Simulation summary

## Zr2Sc4SiN8 (C2/m, no. 12), (110) surface
DFT (r2SCAN) results
γ_surf: 1.0 J/m^2

## TaAg3Te4 (I-42m, no. 121), (001) surface
DFT (r2SCAN) results
γ_surf: 0.0 J/m^2

## SnBa8O6 (I4/mmm, no. 139), (001) surface
DFT (r2SCAN) results
γ_surf: 0.3 J/m^2

## SnMgCaS4 (Pmc21, no. 26), (001) surface
r2SCAN+rVV10 results
remark: may be polar
γ_surf: 0.8 J/m^2

## Al4NiBeO8 (R-3m, no. 166), (01-15) surface
r2SCAN+U results
remark: may be polar
γ_surf: 1.7 J/m^2

## Ac4Si3 (I-43d), (100) surface
r2SCAN+rVV10 results
γ_surf: 1.0 J/m^2

## IrSr3O6 (R-3c, no. 167), (11-23) surface
DFT (r2SCAN) results
remark: may be polar
γ_surf: 1.1 J/m^2

## ZrSn3O8 (P-421m), (111) surface
DFT (r2SCAN) results
remark: may be polar
γ_surf: 1.5 J/m^2

## W5N8 (P63/mmc), (10-13) surface
DFT (r2SCAN) results
γ_surf: 1.7 J/m^2

## kyanite (Al2SiO5), (100) surface
DFT (r2SCAN) results
γ_surf: 1.3 J/m^2

## AlRe5WV3 (I4/mmm, no. 139), (102) surface
DFT (r2SCAN) results
γ_surf: 3.6 J/m^2

## Sn2Pd2Ir2Hf4SbAs (R3m, no. 160), (10-10) surface
DFT (r2SCAN) results
remark: may be polar
γ_surf: 1.9 J/m^2

## Mn3FeCo4Bi2 (I4/mmm), (001) surface
DFT (r2SCAN) results
γ_surf: 0.3 J/m^2

## MgMoN2 (P63/mmc), (0001) surface
DFT (r2SCAN) results
remark: may be polar
γ_surf: 3.6 J/m^2

## defect chalcopyrite Al2CdSe4 (I-4, no. 82), (102) surface
r2SCAN+rVV10 results
γ_surf: 0.7 J/m^2

## ReBaO3 (P63/mmc, no. 194), (11-22) surface
DFT (r2SCAN) results
γ_surf: 1.2 J/m^2

## VBi25O40 (C2, no. 5), (100) surface
DFT (r2SCAN) results
γ_surf: 0.6 J/m^2

## Zn2Be4As2Te3 (I-4m2, no. 119), (118) surface
DFT (r2SCAN) results
remark: may be polar
γ_surf: 0.6 J/m^2

## VPaO5 (Pbcm, no. 57), (011) surface
DFT (r2SCAN) results
γ_surf: 0.7 J/m^2

## Tc2Ti15Pb2Ca13O48 (P1, no. 1), (001) surface
DFT (r2SCAN) results
remark: may be polar
γ_surf: 1.1 J/m^2

## Ga2Be4Th5Ge2Si3 (Cmcm, no. 63), (010) surface
DFT (r2SCAN) results
γ_surf: 1.1 J/m^2

## MgZnGaS3Cl (P21/c), (100) surface
DFT (r2SCAN) results
γ_surf: 0.0 J/m^2

## (NH4)4KMgZn6In2F21 (C2), (100) surface
DFT (r2SCAN) results
γ_surf: 0.4 J/m^2

## SrYPd6B (F-43m), (331) surface
DFT (r2SCAN) results
γ_surf: 1.4 J/m^2